| Crystal | System | Functional | Remark | Result |
|---|---|---|---|---|
| a-InGaZnO (In:Ga:Zn = 2:2:1) | O atom (bonded to 3 In and 1 Zn; 2.64 Å from the defect) at interstitial H (charge -1; as H on metal; nearest metals Zn at 1.6 Å, In at 2.1 Å, Ga at 2.7 Å, In at 2.8 Å and In at 3.3 Å) | HSE06 on r²SCAN geometries | such values missed their lab check; a learned potential made the glass; usually not the lowest form at this charge; includes a lasting rearrangement of the glass | quadrupole coupling C_Q of ¹⁷O -2.75 MHz |
| Ga-Zn-O in the amorphous phase (Ga:Zn at. ratio 1:1) | O atom (bonded to 1 Ga and 2 Zn; 3.12 Å from the defect) at an O vacancy (charge 0; the missing O was bonded to 2 Ga and 2 Zn; nearest metals Zn at 1.7 Å, Ga at 1.8 Å, Ga at 1.8 Å, Zn at 2.6 Å and Zn at 3.1 Å) | DFT (r2SCAN) | such values missed their lab check; a learned potential made the glass; the sign means little, as η is near 1 | quadrupole coupling C_Q of ¹⁷O -4.62 MHz; field-gradient asymmetry η 0.96 |